Calculated properties

Formula	Case	Functional	Remark	Electronic adsorption energy ΔE_ads, exothermic negative [eV]
HNMe2 adsorbed on hydroxylated monoclinic HfO2(-111), with 2.3 terminal OH and 2.3 bridging OH per nm²	undissociated, 0.76 molecules/nm²	rev-vdW-DF2//r2SCAN+rVV10	not checked against measurements	-1.35
Hf(NEt2)4 adsorbed on amorphous Al2O3 with 7.2 OH per nm²	coverage 0.45 per nm², intact	RPBE-D3//r2SCAN+rVV10	not checked against measurements; one small patch, and a learned potential made the glass; the surface is metastable, as it has a lower form; at best metastable, as a reacted form is lower in r2SCAN+rVV10	-1.22
AlH3(NMe3) adsorbed on Ru(0001), with a quarter layer of O in hcp hollows (2×2)	undissociated, 0.99 molecules/nm²	rev-vdW-DF2	not checked against measurements; at best metastable, as a reacted form is lower in r2SCAN+rVV10	-1.99
Hf(OiPr)4 adsorbed on TiN(111), with a full layer of O in the places of the next N	undissociated, 0.68 molecules/nm²	r2SCAN+rVV10	not checked against measurements; an idealized termination; counts from the monomer, though the vapour can be largely dimers; at best metastable, as a reacted form is lower in r2SCAN+rVV10; a bond of the surface opens	-2.08